First-principles data

[DD-PBE0 on HSE06 geometries] Si, B–vacancy pair (BSi–VSi), charge 0, spin 1/2, about Cs symmetry, nucleus: Si with 4 Si at 2.36 Å, 3.81 Å from the atom with the most spin (remark: the isotropic part lacks core polarization): isotropic hyperfine interaction with the ²⁹Si nucleus = -24.5 MHz, b(²⁹Si) (A∥ = a + 2b) = -4.37 MHz
[r2SCAN on HSE06 geometries] 4H-SiC, defect pair of a Si-site vacancy and a F interstitial (V_Si–Fᵢ), 4H polytype, charge -2, spin 1/2, on the quasi-cubic site of Si, about Cs symmetry, nucleus: Si with 4 C at 1.83 to 1.90 Å, 1.83 Å from the atom with the most spin (remark: the isotropic part lacks core polarization): isotropic hyperfine interaction with the ²⁹Si nucleus = 31.4 MHz, b(²⁹Si) (A∥ = a + 2b) = 1.11 MHz
[DD-PBE0 on HSE06 geometries] beta-Si3N4 (space group P63/m), interstitial Ta, charge +3, spin 1, about S6 symmetry, nucleus: Si with 4 N at 1.73 to 1.75 Å, 5.77 Å from the atom with the most spin, mean of 6 alike (remark: the isotropic part lacks core polarization): isotropic hyperfine interaction with the ²⁹Si nucleus = -0.37 MHz, b(²⁹Si) (A∥ = a + 2b) = -0.10 MHz
[DD-PBE0 on HSE06 geometries] zinc-blende SiGe (space group F-43m), interstitial Fe, an ordered alloy, charge +1, spin 3/2, about C3v symmetry, nucleus: Si with 4 Ge at 2.40 Å, 4.62 Å from the atom with the most spin, mean of 3 alike (remark: the isotropic part lacks core polarization): isotropic hyperfine interaction with the ²⁹Si nucleus = -2.27 MHz, b(²⁹Si) (A∥ = a + 2b) = -0.38 MHz
[r2SCAN on HSE06 geometries] α-quartz SiO₂, Fe interstitial (Feᵢ), charge +1, spin 3/2, about C2 symmetry, nucleus: Si with 4 O at 1.59 to 1.64 Å, 2.73 Å from the atom with the most spin (remark: the isotropic part lacks core polarization): isotropic hyperfine interaction with the ²⁹Si nucleus = 2.36 MHz, b(²⁹Si) (A∥ = a + 2b) = -0.74 MHz